First-principles data

Ti4Ni4In2SbAs [I-4] by PET-OMat-S+D3(BJ) (machine-learned potential) => frequency of the lowest Γ-point optical mode (negative values denote imaginary frequencies) 105.2 cm⁻¹
RbKNaBi [F-43m] by PBEsol => VRH shear modulus G 7.41 GPa, polycrystalline Young's modulus (Hill) 19.06 GPa, C11 23.16 GPa, C12 10.71 GPa, C44 8.32 GPa, ν (Hill average) 0.286
TiTaNbC3 [Imm2] by PBEsol (remark: doubtful: it relaxed to a cell whose proportions differ from the given one's by over 8%) => DOS within ~0.4 eV of EF 0.315 states/eV per atom
K4Na2PBi [P-6m2] by PBEsol (remark: doubtful: the gap is so narrow that the bands may be crossed or inverted) => calculated lowest direct bandgap 0.025 eV
Ti2AlN MAX phase, uniaxially strained by +2% along [1-100], zero transverse strain by MACE-MPA-0 (machine-learned potential) (remark: without LO-TO splitting) => highest-frequency Γ mode without LO–TO splitting 505 cm⁻¹
Hg2SnGeAs4 [I-4] by PBEsol => VRH shear modulus G 26.06 GPa, polycrystalline Young's modulus (Hill) 68.00 GPa, C11 81.27 GPa, C12 46.66 GPa, C13 47.16 GPa, C33 78.03 GPa
Y2AsTe [R3m] by PBEsol+SOC => DOS within ~0.2 eV of EF 0.523 states/eV per atom, Fermi-surface average of vF 3.754 10⁵ m/s
MgTiAuZn [F-43m] by HSE06 => frequency of the lowest Γ-point optical mode (negative values denote imaginary frequencies) 101.0 cm⁻¹
In4AlP5 [R3m] by PBEsol (remark: doubtful) => static relative permittivity 13.3
Mg5ZnO6 [P-3m1], +1.5% (0001) biaxial strain by HSE06 => calculated energy band gap 5.22 eV
NbNi2Si2 [I4/mmm] by LDA => average volume per atom 12.4 Å³ per atom
TiMoTaSe6 [P3m1] by vdW-DF3-opt2 => calculated energy band gap 0.00 eV